Simulation summary

According to PBEsol on rescaled r2SCAN geometries, the bound B–vacancy pair, with the vacancy on the V site, in VSi$_{2}$ (P6$_{2}$22, hexagonal) (remark: not checked against measurements) has a log10 of the vacancies per host atom needed to trap half of the B (100 °C) of -5.7, a log10 of the vacancies per host atom needed to trap half of the B (400 °C) of -3.7 and a log10 of the vacancies per host atom needed to trap half of the B (800 °C) of -2.7.
At the PBEsol on rescaled r2SCAN geometries level, B trapped at a vacancy of N in MoN (Pnma) (remark: not checked against measurements) shows a log10 of the vacancies per host atom needed to trap half of the B (100 °C) of -59.8, a log10 of the vacancies per host atom needed to trap half of the B (400 °C) of -33.2 and a log10 of the vacancies per host atom needed to trap half of the B (800 °C) of -20.8.